Computed values

According to DFT (PBEsol), Ga/P co-substituted anatase TiO₂ with 1 Ga and 1 P on the Ti sublattice per 8 f.u. (most favorable arrangement found, P1 symmetry, no external stress, a ≤ b in the ideal anatase frame) (remark: the same calculation in r2SCAN+rVV10 missed its lab check; the cell is polar, so this may be a frozen ferroelectric's response) has a soft-mode frequency along the a axis of 284 1/cm, an ω_soft (E ∥ b) of 117 1/cm, a soft-mode frequency ωs in the c direction of 284 1/cm, a relative contribution of the soft mode to the lattice dielectric constant along a of 0.15, a fractional soft-mode contribution to ε_ion along b of 0.13 and a soft-mode dielectric strength normalised to the sum over all polar phonons (E ∥ c) of 0.10.
At the DFT (LDA) level, oxygen-deficient Al-doped rutile TiO₂ (2 Ti-site Al and 1 O vacancy in 8 f.u.) (most energetically favorable configuration examined, (001) film with +1% biaxial misfit strain, symmetry Cm, ideal rutile parent-cell axes a ≤ b) (remark: the same calculation in r2SCAN+rVV10 missed its lab check; r2SCAN+rVV10 missed a lab check of how strain shifts anatase's soft mode; undoped rutile TiO2 comes out much too soft) shows a soft-mode frequency along the a axis of 260 1/cm, an ω_soft (E ∥ b) of 260 1/cm, a soft-mode frequency ωs in the c direction of 131 1/cm, a relative contribution of the soft mode to the lattice dielectric constant along a of 0.12, a fractional soft-mode contribution to ε_ion along b of 0.12 and a soft-mode dielectric strength normalised to the sum over all polar phonons (E ∥ c) of 0.22.